Calculated properties

crystal & space group & system & functional & remark & result & experimental value \\
\hline
AgBi2S3F & P2_1/m, #11 & (010) surface, 9.8 Å film & GAM & - & ionization energy 4.8 eV & - \\
Rb3OI & P6_3/mmc, #194 & (11-20) surface, 11.6 Å film & r2SCAN & - & surface energy σ 0.1 J/m² & - \\
RuZn3 & - & (100)-oriented film, about 7 Å thick, with Cd for the outermost Zn & HSE06 & - & electronic density of states near the Fermi level (within about 0.2 eV) 0.207 states/eV per atom; spin polarization near EF 2.05 %; maximum site-projected spin moment 1.000 Bohr magnetons & - \\
Ta2NbVN4 & P-6m2 & (11-20) surface, 5.8 Å film & LDA & - & maximum site-projected spin moment 0.957 Bohr magnetons & - \\
Fe2HfSi2 & Pbcm, #57 & (010) surface, 10.4 Å film & PBEsol & doubtful & magnetic moment per atom 0.2 μ_B/atom & - \\
Zn3STe2 & Imm2 & - & r2SCAN & doubtful & hole effective mass (harmonic mean over directions) 0.268 m_0 & - \\
TaVW4 & P4/mmm, #123 & - & MACE-MPA-0 (machine-learned potential) & - & G_VRH 107.6 GPa; Young's modulus (Voigt–Reuss–Hill average) 290.3 GPa; elastic modulus C11 516.3 GPa; elastic modulus C12 211.6 GPa; elastic modulus C13 225.3 GPa; elastic modulus C33 531.1 GPa & - \\
V4NiGa & Cmmm, #65 & (100) surface, 3.9 Å film & HISS & - & electronic density of states near the Fermi level (within about 0.2 eV) 0.881 states/eV per atom & - \\
m-HfO2 & - & - & PBE0 & - & calculated largest spacing between adjacent energy levels near the Fermi level 6.405 eV; calculated electronic gap between occupied and empty levels 6.405 eV & band gap 5.7 eV (monoclinic) \\
ScInSe2 & R3m, #160 & As incorporated on the Se sublattice (site 1 of 2), 1 in 26 & PET-MAD-S 1.6 (machine-learned potential) & - & substitution energy E_sub 1.4 eV & - \\
ScPdNi2 & P4/mmm, #123 & neutral Pd vacancy, 32-atom cell & PBEsol & - & electronic density of states near the Fermi level (within about 0.4 eV) 0.985 states/eV per atom; spin polarization near EF -14.82 %; maximum site-projected spin moment 0.176 Bohr magnetons & - \\
Nb6Mo5Ge & C2/m & - & BLYP & - & electronic density of states near the Fermi level (within about 0.4 eV) 0.652 states/eV per atom & - \\
V2Al3 & C2/m, #12 & - & PET-OMAD-S (machine-learned potential) & - & G_VRH 78.42 GPa; Young's modulus (Voigt–Reuss–Hill average) 195.3 GPa; VRH Poisson's ratio 0.245 & - \\
Sc6IrO12 & R-3, #148 & neutral O vacancy (3-fold site), 38-atom cell & PBEsol & - & net spin magnetisation per cell 4 Bohr magnetons; maximum site-projected spin moment 0.934 Bohr magnetons & - \\
LaBiAl2O6 & Imm2, #44 & Si incorporated on the Bi sublattice, 1 in 4 & PBEsol & doubtful: the result may have an error that comes from the set-up or the analysis & maximum site-projected spin moment 0.185 Bohr magnetons & - \\
PdCu2In & P4/mmm, #123 & neutral In vacancy, 32-atom cell & rev-vdW-DF2 & - & electronic density of states near the Fermi level (within about 0.4 eV) 0.336 states/eV per atom & - \\
Cu4SnSiTe6 & Cm, #8 & - & HSE06 & - & calculated bandgap energy 0.0 eV & - \\
CdSiN2 & Pna21 & - & HSE06 & - & E_f -0.6 eV per atom & - \\
Ru4Pt & P63/mmc & (10-10) surface, 4.7 Å film & PBEsol & - & WF 5.2 eV & - \\
HgZn3S3Te & R3m, #160 & neutral Zn vacancy (site 2 of 3), 32-atom cell & LDA & - & net spin magnetisation per cell 0.002 Bohr magnetons; maximum site-projected spin moment 0.000 Bohr magnetons & - \\
PtNi3 & R-3m & (10-10) surface, 6.8 Å film & HISS & - & calculated bandgap energy 0.0 eV & - \\
reidite (ZrSiO4) & - & Pt incorporated on the Si sublattice, 1 in 8 & DD-RSH-CAM & - & calculated largest spacing between adjacent energy levels near the Fermi level 4.747 eV; calculated electronic gap between occupied and empty levels 4.747 eV & undoped ZrSiO4 (amorphous): band gap 6.0 eV \\
V5O12 & P1 & neutral V vacancy (site 4 of 5), 34-atom cell & r²SCAN0 & doubtful: the cell, or its vacuum, may be too small for this result & calculated largest spacing between adjacent energy levels near the Fermi level 3.987 eV; calculated electronic gap between occupied and empty levels 3.987 eV; net spin magnetisation per cell 3 Bohr magnetons; maximum site-projected spin moment 1.913 Bohr magnetons & - \\
HgSe & Pnma, #62 & neutral interstitial Hg, 32-atom cell, Hg-rich & PBEsol+D3 & doubtful: it includes the strain energy of another functional's geometry & formation energy E_f 1.0 eV & - \\
Cu3Sn & I4/mmm, #139 & neutral Sn vacancy, 32-atom cell, Sn-rich & PBEsol & doubtful & formation energy E_f 1.2 eV & - \\
InGa3As3Sb & P3m1, #156 & Al incorporated on the Ga sublattice (next to 1 As and 3 Sb), 1 in 12 & r2SCAN & - & calculated electronic gap between occupied and empty levels 0.000 eV & - \\
SrScPO & Pmc2_1, #26 & N incorporated on the O sublattice, 1 in 8 & HSE06 & - & substitution energy E_sub 5.2 eV & - \\
CdSnSCl2 & Cmcm, #63 & two-dimensional (2D) nanosheet, 2 layers & r²SCAN+rVV10 & - & hole effective mass (harmonic mean over directions) 2.553 m_0 & - \\
Cs2NaAsBr6 & Fm-3m, #225 & neutral Br vacancy, 30-atom cell & PBEsol & - & net spin magnetisation per cell 1 Bohr magnetons; maximum site-projected spin moment 0.469 Bohr magnetons & - \\
ordered ScTe0.5S0.5 & P6_3/mmc, #194 & - & HSE06 & doubtful: it includes the strain energy of another functional's geometry & E_f -1.7 eV per atom & - \\
CdHg3Se2Te2 & R3m, #160 & (11-20) surface, 11.2 Å film & r²SCAN+SOC & doubtful: it includes the strain energy of another functional's geometry & surface energy σ 0.2 J/m² & - \\
BaSr4O5 & C2/m & (010) surface, 3.7 Å film & rigid-ion Morse (force field) & - & surface energy σ 1.0 J/m² & - \\